According to optB88-vdW//rev-vdW-DF2, the formation of CCC* and adsorbed atomic carbon from CCCC* on silicon-terminated IrSi(011) in the b < a < c cell setting (remark: the same calculation in rev-vdW-DF2 missed its lab check; the barrier may be too low, as DFT didn't follow the whole path) has a forward barrier E_a,fwd, referenced to the adsorbed reactant of 1.83 eV.
At the HSE06-D3//r2SCAN+rVV10 level, BuOH adsorbed on amorphous SiO2 with 2.1 OSiMe3 and 2.1 OH per nm² (non-dissociative adsorption, θ = 0.69 nm⁻²) (remark: not checked against measurements; distant slab atoms move, so it may depend on the cell's size; one small patch, and a learned potential made the glass; the surface is metastable, as it has a lower form) shows an E_slab+ads − E_slab − E_ads,free of -0.91 eV.
According to r2SCAN+rVV10, the removal of one surface atom as SiI(g) on Si0.5Ge0.5(100)-(2×1), with one H on each dimer atom, after replacing 4.9 H per nm² by I (1.23 nm² slab cell) (remark: not checked against measurements; an upper bound; one random arrangement of the alloy) has a lowest-energy removal cost among the sites examined, any ligands taken off the surface of 5.45 eV.
At the ωB97M-V//PBE0-D3(BJ) level, the gas-phase reaction P(iPr)3 → PH(iPr)2 + propene (remark: not checked against measurements) shows a ΔrH(298 K) of 89.8 kJ mol⁻¹, a free energy change ΔG for the reaction at 298 K, 1 bar of 33 kJ mol⁻¹, a free energy change ΔG for the reaction at 500 K, 1 bar of -5 kJ mol⁻¹ and a free energy change ΔG for the reaction at 700 K, 1 bar of -43 kJ mol⁻¹.
At the transition-state theory on optB88-vdW//r2SCAN+rVV10 (no better than guessing on published processes) level, the initial uptake of RuO4 after the inhibitor C6H6 (100 Pa; a full layer wherever it stays) on bare Ru(0001) versus amorphous SiO2 with 4.1 OH per nm² (precursor at 10 Pa) (remark: r2SCAN+rVV10 missed its lab check on sticking probabilities; first steps on ideal surfaces, not a film's selectivity; one patch of a glass that a learned potential made; the limits are for a further step that takes 1 s or no time; the slab has a lower form; this approach missed its lab check on selectivity; uptake on Ru(0001) may be too high) shows a lower limit of log10 r_uptake(Ru(0001)) − log10 r_uptake(SiO2) at 150 °C of 10.1 and an upper limit of log10 of the uptake rate on Ru(0001) over that on SiO2 at 150 °C of 22.2.
At the HSE06 on r2SCAN geometries level, interstitial Bi in a-SiCN:H with 39 at.% H (total charge -1, E_F halfway between the band edges, sample mean over cells with the metal at each cell's lowest-energy site) (remark: not checked against measurements; the glass is a bond-switching model) shows a solution energy relative to an isolated Bi atom of -0.04 eV.
At the RPBE-D3//r2SCAN+rVV10 level, SiH(NMe2)3 adsorbed on Si(100)-(2×1), with one OH and one H on each dimer, and every OH on the same side of the row (coverage 0.85 per nm², intact) (remark: not checked against measurements) shows an E_slab+ads − E_slab − E_ads,free of -0.77 eV.
According to r²SCAN, an In atom (neighbours O at 2.08, 2.12, 2.12, 2.15 and 2.53 Å; nearest metal Ga at 3.07 Å; 4.18 Å from the defect) at an O vacancy (charge +1; the missing O was bonded to 1 In, 1 Ga and 2 Zn; nearest metals Zn at 1.9 Å, Zn at 1.9 Å, In at 2.2 Å, Ga at 2.9 Å and Ga at 3.6 Å) in amorphous InGaZnO_x (In/Ga/Zn molar ratio 1/1/2) (remark: not checked against measurements; a learned potential made the glass; it may ionize in a larger cell; this method's Ga and In couplings were 30 to 70% too small in two measured radicals; the isotropic part lacks core polarization; this form is never the stable one in HSE06) has a ¹¹⁵In isotropic hyperfine coupling constant of 104 MHz, a smallest-magnitude eigenvalue of the In-115 hyperfine matrix of 103 MHz, a ¹¹⁵In hyperfine coupling tensor principal component (intermediate in magnitude) of 103 MHz and a principal value of A(¹¹⁵In) with the largest magnitude of 106 MHz.
At the r2SCAN ΔSCF on r2SCAN+rVV10 geometries level, a C atom (in C14H16Ru; bonded to H, 2 C and Ru; one of 5 alike) of reacted Ru(EtCp)2 (split into C14H16Ru (on Ru) and 2 × H (on Ru)) on clean Ru(0001) surface (adsorption density 0.99 nm⁻²) (remark: its lab check passed, but had no case like this; other products may be lower) shows a C 1s core-level binding energy (CLBE, Fermi-level reference, aligned to one measured peak) of 284.31 eV.
According to r2SCAN + dilute-defect thermodynamics, VSi2 in P6222 (0.2 at.% excess V) (remark: this method missed its lab check on diffusion in compounds) has a total effective activation energy (vacancy formation plus migration) for diffusion perpendicular to the c axis by Si vacancies at 300 °C of 2.09 eV and a basal-plane apparent activation energy for diffusion by the Si interstitial mechanism at 300 °C, formation plus migration of 6.10 eV.
According to PBE0-D3(BJ)//ωB97X-D3(BJ), cleavage of the GaBr–O bond in gas-phase GaOBr (remark: not checked against measurements) has a bond dissociation energy D_0 of 2.98 eV.
According to r²SCAN, a Ga atom (bonded to 4 O; 3.56 Å from the defect) at interstitial H (charge +1; as a hydroxyl; nearest metals Zn at 2.4 Å, Zn at 2.6 Å, In at 2.7 Å, Ga at 3.0 Å and In at 3.0 Å) in InGaZnO4 quenched into the amorphous state at 270 K ps⁻¹ (remark: not checked against measurements; a learned potential made the glass; includes a lasting rearrangement of the glass; without the cell's charged background, about 0.2 eV higher per unit of positive charge; with the core hole its sign may differ) has an initial-state ΔBE(Ga 1s) vs. the Ga mean in the defect-free film of 0.14 eV and a Ga 1s binding energy shift in the initial-state approximation, relative to the same atom without the defect of 0.21 eV.